First-principles data

formula & theory & specific interface energy γ$_i$ [J m⁻²] \\
\hline
interface between Y$_3$Ge$_5$ and diamond (111) & r2SCAN meta-GGA & 2.76 \\